Hf2Nb4CN5 (P3m1) was studied in r2SCAN, where its E_form equals -1.29 eV atom⁻¹. Within RPA@r²SCAN, niobium indium carbide (Nb2InC) (R-3m) is found to have an E_form of -0.47 eV atom⁻¹.